{"compound": "CeMn2Ge2", "space_group": "I4/mmm", "system": "(100) surface, 7.9 Å film", "method": "PBEsol", "remark": "doubtful", "mean nearest-neighbour (NN) spacing [Å]": 2.502, "slab thickness d between the centres of the outermost atoms [Å]": 6.178, "separation of the closest pair of atoms [Å]": 2.351}
{"compound": "Al2B3N5", "space_group": "R3m", "system": "neutral B vacancy (site 3 of 3), 40-atom cell, from the pure elements", "method": "LDA", "remark": "doubtful: it includes the strain energy of another functional's geometry", "E_f [eV]": 7.18}